DFT-PBEsol run on Hf₃ZrW₄Ag₄ (space group I4mm) finished: v_t (polycrystal) = 2.242 km s⁻¹, Θ_D (elastic) = 287.7 K
DFT-PBEsol run on MgSnPAs (space group Cc) finished: v_t (polycrystal) = 2.443 km s⁻¹, Θ_D (elastic) = 274.2 K